Simulation summary

thortveitite-type Ca2As2O7 (110) (5.5 Å film) was studied in DFT-HSE06 (remark: doubtful: the cells may differ in a second way, such as a distortion that only some of them made, so their differences needn't come from the stated change), where its surface energy equals 0.63 J/m².
CsAlSe2 (001) in C2/c (16.6 Å film) was studied in WC (remark: doubtful: it includes the strain energy of another functional's geometry), where its surface energy equals 0.44 J/m².